At the r2SCAN on r2SCAN+rVV10 geometries level, a Si atom (in H8NSi3; bonded to 3 H and N; Si-N 1.70 Å) of reacted trisilylamine (split into H8NSi3 (on Si) and H (on Si)) on bare Si(100) slab with p(2×2) dimer buckling (adsorbed at a surface density of 0.85 × 10¹⁴ per cm²) (remark: other products may be lower) shows a Si Bader charge (ground state) of 2.70 e, a net Bader charge of the core-ionized silicon atom, core-hole charge included of 1.93 e and an extra electrons in the adsorbate's Bader volumes with the core hole relative to the ground state (overestimate of charge transfer) of 0.37.
At the r2SCAN level, a C substitutional on O next to a B substitutional on Si in α-quartz SiO2 (charge state +1) shows a Q_Si (Bader, single atom at r = 4.1 Å from the defect centre) of 3.24 e, a Q_O (Bader, single atom at r = 4.1 Å from the defect centre) of -1.59 e, a Q_O (Bader, single atom at r = 4.3 Å from the defect centre) of -1.61 e and a Q_O (Bader, single atom at r = 4.4 Å from the defect centre) of -1.61 e.